When RhRu2O6 (space group P21/c) is calculated with r2SCAN, the theoretical density is 7.08 g cm⁻³, the energy above the convex hull of competing phases is 4 meV atom⁻¹, the E<sub>coh</sub> is 5.03 eV atom⁻¹ and the density of states at the Fermi level is 0.34 per eV per atom.
We ran r2SCAN+U+rVV10 on tetragonal CaCu<sub>2</sub>O<sub>2</sub> (space group I4<sub>1</sub>/amd) and found that its computed bandgap energy is 2.18 eV.
We ran r2SCAN on triclinic Nb<sub>2</sub>SiO<sub>5</sub> (space group P-1) and found that its theoretical density is 5.17 g cm⁻³, its energy above the convex hull of competing phases is 19 meV atom⁻¹ and its E<sub>coh</sub> is 6.70 eV atom⁻¹.
We ran r2SCAN on Sn4Si (space group P-3) and found that its volume per atom is 31.9 Å^3/atom.
We ran r2SCAN on tetragonal MnRhZnSn (space group I-4m2) and found that its theoretical density is 9.05 g cm⁻³, its E<sub>coh</sub> is 3.62 eV atom⁻¹ and its density of states at the Fermi level is 0.284 per eV per atom.
When orthorhombic ZnIn<sub>2</sub>P<sub>2</sub>Te (space group Imm2) is calculated with HSE06, the computed bandgap energy is 1.55 eV.
We ran r2SCAN on rhombohedral Gd<sub>3</sub>In<sub>5</sub>O<sub>12</sub> (space group R-3) (remark: the magnetic order is undecided) and found that its maximum on-site magnetic moment is 6.84 μB, its magnetisation μ<sub>0M</sub> is 0.00 T and its energy advantage of parallel spin alignment over the best alternative arrangement is -2 meV per magnetic atom.
When monoclinic Co(IO<sub>3</sub>)<sub>4</sub> (space group P2<sub>1</sub>) is calculated with r2SCAN+U, the volume per atom is 14.6 Å^3/atom.